Calculated properties

| Crystal | Space group | Theory | Electronic density of states at the Fermi level N(EF) [per eV per atom] |
|---|---|---|---|
| Sc4TiIn3 | I4/mmm | r²SCAN | 0.52 |
| SrCa₂Ag | Pnma | r²SCAN | 0.76 |
| La₈Au₂Si | C2/m | r²SCAN | 0.93 |
| Fe₂RhIr₉ | P4/mmm | r²SCAN | 0.87 |
| fcc zirconium | - | r²SCAN | 1.43 |
| Fe₆GeB₂ | Immm | r²SCAN | 0.56 |
| Sr₂Pd₃As₃ | Immm | r²SCAN | 0.30 |
| V2Ni4Pt3 | P-1 | r²SCAN | 1.01 |
| LaFeRhSi₂ | I4̄m2 | r²SCAN | 0.58 |
| ScHfCo₁₀ | Pmmm | r²SCAN | 0.86 |
| Ca₃Bi₂F | Pnma | r2SCAN+rVV10 | 0.15 |
| Zr₇P₄ | C2/m | r²SCAN | 0.53 |